Calculated properties

- Cr2 F7 In2 (#65): r2SCAN+U F 2p orbital occupancy per atom 5.6, occupied F 2p band centre relative to E<sub>F</sub> -6.74 eV
- Cs1 I6 U1 (#148): r2SCAN+U Cs 5p orbital occupancy per atom 6.0, occupied Cs 5p band center relative to the valence band maximum -7.57 eV, U 6d orbital occupancy per atom 2.7, U 5f orbital occupancy per atom 2.8, occupied U 5f band center relative to the valence band maximum -0.91 eV, I 5p orbital occupancy per atom 5.2
- Ba1 Cr1 N4 Th1 (#11): r2SCAN Th 5f orbital occupancy per atom 0.6, occupied Th 5f band center relative to the valence band maximum -1.45 eV, N 2p orbital occupancy per atom 4.0, occupied N 2p band center relative to the valence band maximum -2.03 eV
- C11H19N4O4P (P-1): r2SCAN+rVV10 O 2p orbital occupancy per atom 5.0, occupied O 2p band center relative to the valence band maximum -3.34 eV, N 2p orbital occupancy per atom 3.3, occupied N 2p band center relative to the valence band maximum -5.35 eV
- F6 Hg1 Rb1 Rh1 (#149): r2SCAN F 2p orbital occupancy per atom 5.6, occupied F 2p band center relative to the valence band maximum -4.18 eV
- ordered Ag<sub>3</sub>In<sub>0.8</sub>Al<sub>0.2</sub> (#123): r2SCAN Ag 4d orbital occupancy per atom 9.8, occupied Ag 4d band centre relative to E<sub>F</sub> -5.15 eV, In 5s orbital occupancy per atom 1.4, occupied In 5s band centre relative to E<sub>F</sub> -5.99 eV, In 5p orbital occupancy per atom 2.6, occupied In 5p band centre relative to E<sub>F</sub> -3.38 eV
- Ti3PdC2 (P63/mmc): r2SCAN Ti 3d orbital occupancy per atom 2.8, occupied Ti 3d band centre relative to E<sub>F</sub> -2.89 eV, Pd 4d orbital occupancy per atom 9.3, occupied Pd 4d band centre relative to E<sub>F</sub> -3.50 eV, C 2p orbital occupancy per atom 3.4, occupied C 2p band centre relative to E<sub>F</sub> -3.51 eV
- Rb4VTe4 (P42/nmc): r2SCAN+rVV10 Rb 4p orbital occupancy per atom 6.0, occupied Rb 4p band center relative to the valence band maximum -11.43 eV, V 3d orbital occupancy per atom 3.7, occupied V 3d band center relative to the valence band maximum -1.89 eV, Te 5s orbital occupancy per atom 1.8, occupied Te 5s band center relative to the valence band maximum -10.13 eV